Simulation summary

* Ba2LaTaO6 [C2/m, no. 12], O-site F (FO), site 4i at 0.27 0 0.2, in the growth that favours it most: r²SCAN with HSE06 band edges (remark: further charges may be stable) defect formation energy at mid-gap -0.83 eV